First-principles data

crystal, symmetry, case, theory, remark, BTE-calculated mean phonon thermal conductivity κ_ph at 300 K using the r²SCAN functional [W/mK], "lattice contribution to the thermal conductivity along the least conducting axis at 300 K, calculated by solving the BTE with the r²SCAN functional [W/mK]", ratio of maximum to minimum directional lattice thermal conductivity at 300 K from the Boltzmann transport equation with the r2SCAN functional, "average lattice thermal conductivity at 300 K for a grain size of 20 nm (BTE, r2SCAN) [W/mK]"
monoclinic Cu2SnSe2S, Cc, "temperature: 300, grain: 20", Boltzmann equation in r²SCAN, without scattering by electrons, 3.72, 3.44, 1.15, 0.990